* cubic Au2Al (Fm-3m): HSE06 calculated band gap E_g 0.00 eV; vs experiment: Au2Al (phase not stated): band gap = 0 eV (metallic, no gap)
* trigonal Cd5ZnS5Te (P3m1), Tl_Cd defect (site 3 of 5), on 1 of 20 sublattice sites: BEEF-vdW (remark: doubtful: the moment doesn't fit the electron count, so bands are partly filled on this k-mesh) net μ_spin per cell 0.555 μB, max. atomic spin moment m_s 0.118 μB
* monoclinic ZrNbI6 (C2/m): MS-B86bl electronic density of states near the Fermi level (within about 0.4 eV) 0.703 states/eV per atom
* V2Pt (Fmmm): optB88-vdW electronic density of states near the Fermi level (within about 0.2 eV) 1.199 states/eV per atom, mean carrier speed at the Fermi energy 2.891 10⁵ m/s
* hexagonal BaAgSi (P63/mmc), (11-20) surface plane, 6.6 Å slab: MS0 workfunction 2.86 eV
* trigonal SrRuOsO6 (P312), S_O defect, S doping level: 16.7%: r2SCANh net μ_spin per cell 0.000 μB
* hexagonal MoTe2 (P-6m2), neutral Mo_Te defect (site 2 of 4), 48-atom supercell: r²SCAN (remark: doubtful) calculated largest spacing between adjacent energy levels near the Fermi level 0.326 eV; vs experiment: undoped MoTe2 (phase not stated): band gap = 1.0 eV (bulk)
* rhombohedral HfSnS2 (R-3m), (10-10) surface plane, 10.0 Å slab: r2SCAN+SOC (remark: doubtful) electronic density of states near the Fermi level (within about 0.2 eV) 0.314 states/eV per atom
* rhombohedral Sc4PdNi3 (R-3m), (10-10) surface plane, 5.2 Å slab: HSE06 electronic density of states near the Fermi level (within about 0.2 eV) 0.500 states/eV per atom
* monoclinic Ba4RhO (P2/m), neutral Vac_Rh defect, 24-atom supercell: r²SCAN mean radial shift ⟨Δr⟩ of the defect's first neighbours (negative if inward) 0.058 angstrom, largest displacement of a host atom 0.232 angstrom
* orthorhombic Ca2AuGa (Amm2), (010) surface plane, 8.2 Å slab: r2SCAN+SOC workfunction 3.04 eV
* Y8SbAs3Te4 (R-3m): LDA (VWN) electronic density of states near the Fermi level (within about 0.4 eV) 0.386 states/eV per atom